First-principles data

crystal & space group & method & result \\
\hline
BaGa$_4$O$_7$ & P6$_3$/m, #176 & DFT (r2SCAN) & number of 2p electrons per oxygen atom in filled states 5.0; barycentre of the filled part of the O 2p band referenced to the valence band edge E$_v$ -1.81 eV \\
Cu$_2$GaS$_3$ & Cc, #9 & DFT (r2SCAN) & number of 3d electrons per copper atom in filled states 9.6; centroid of the occupied Cu 3d PDOS (E$_F$ = 0) -2.24 eV; number of 4s electrons per gallium atom in filled states 1.0; centroid of the occupied Ga 4s PDOS (E$_F$ = 0) -8.30 eV; number of 4p electrons per gallium atom in filled states 1.7; number of 3p electrons per sulfur atom in filled states 4.8 \\
La5CoSb2 & Pbam & r2SCAN+rVV10 & number of 5s electrons per antimony atom in filled states 1.5; centroid of the occupied Sb 5s PDOS (E$_F$ = 0) -9.30 eV; number of 5p electrons per antimony atom in filled states 3.7; centroid of the occupied Sb 5p PDOS (E$_F$ = 0) -2.58 eV \\
CaMnTeO$_6$ & P312, #149 & r2SCAN+U & number of 3d electrons per manganese atom in filled states 4.8; barycentre of the filled part of the Mn 3d band referenced to the valence band edge E$_v$ -3.38 eV; number of 5s electrons per tellurium atom in filled states 0.7; barycentre of the filled part of the Te 5s band referenced to the valence band edge E$_v$ -8.87 eV; number of 5p electrons per tellurium atom in filled states 1.2; barycentre of the filled part of the Te 5p band referenced to the valence band edge E$_v$ -4.99 eV \\
Y$_2$FePt$_4$Ge$_3$ & P$\bar{4}$m2, #115 & DFT (r2SCAN) & number of 4s electrons per germanium atom in filled states 1.4; centroid of the occupied Ge 4s PDOS (E$_F$ = 0) -9.66 eV; number of 4p electrons per germanium atom in filled states 3.0; centroid of the occupied Ge 4p PDOS (E$_F$ = 0) -4.10 eV \\
RbFe(SeO$_3$)(SeO$_4$) & R$\bar{3}$m, #166 & r2SCAN+U & number of 2p electrons per oxygen atom in filled states 4.9; barycentre of the filled part of the O 2p band referenced to the valence band edge E$_v$ -2.35 eV \\
Cu$_2$As$_4$S$_3$Cl$_2$ & P2$_1$/m, #11 & r2SCAN+rVV10 & number of 3p electrons per chlorine atom in filled states 5.6; barycentre of the filled part of the Cl 3p band referenced to the valence band edge E$_v$ -3.23 eV \\
YMgRhAu & F$\bar{4}$3m, #216 & DFT (r2SCAN) & number of 4d electrons per yttrium atom in filled states 2.3; centroid of the occupied Y 4d PDOS (E$_F$ = 0) -2.81 eV; number of 4d electrons per rhodium atom in filled states 8.7; centroid of the occupied Rh 4d PDOS (E$_F$ = 0) -1.97 eV; number of 5d electrons per gold atom in filled states 9.6; centroid of the occupied Au 5d PDOS (E$_F$ = 0) -5.23 eV \\
Sr$_2$NpPuO$_6$ & P2$_1$/c, #14 & r2SCAN+U & number of 6d electrons per neptunium atom in filled states 1.5; barycentre of the filled part of the Np 6d band referenced to the valence band edge E$_v$ -4.02 eV; number of 5f electrons per neptunium atom in filled states 3.8; barycentre of the filled part of the Np 5f band referenced to the valence band edge E$_v$ -1.01 eV; number of 6d electrons per plutonium atom in filled states 1.5; barycentre of the filled part of the Pu 6d band referenced to the valence band edge E$_v$ -4.01 eV \\
Sr$_2$YGaTe$_5$ & Cmc2$_1$, #36 & r2SCAN+rVV10 & number of 4d electrons per yttrium atom in filled states 1.8; number of 4s electrons per gallium atom in filled states 1.2; barycentre of the filled part of the Ga 4s band referenced to the valence band edge E$_v$ -6.92 eV; number of 4p electrons per gallium atom in filled states 1.9; number of 5s electrons per tellurium atom in filled states 1.8; barycentre of the filled part of the Te 5s band referenced to the valence band edge E$_v$ -10.41 eV \\
Pd$_9$InGa$_2$ & P4/mmm, #123 & DFT (r2SCAN) & number of 4d electrons per palladium atom in filled states 9.3; centroid of the occupied Pd 4d PDOS (E$_F$ = 0) -2.64 eV; number of 5s electrons per indium atom in filled states 1.1; centroid of the occupied In 5s PDOS (E$_F$ = 0) -6.06 eV; number of 5p electrons per indium atom in filled states 1.9; centroid of the occupied In 5p PDOS (E$_F$ = 0) -3.64 eV \\
Nb$_3$Ni$_2$Pt$_3$ & Immm, #71 & DFT (r2SCAN) & number of 4d electrons per niobium atom in filled states 4.3; centroid of the occupied Nb 4d PDOS (E$_F$ = 0) -2.74 eV; number of 3d electrons per nickel atom in filled states 8.8; centroid of the occupied Ni 3d PDOS (E$_F$ = 0) -2.02 eV; number of 5d electrons per platinum atom in filled states 8.8; centroid of the occupied Pt 5d PDOS (E$_F$ = 0) -4.10 eV \\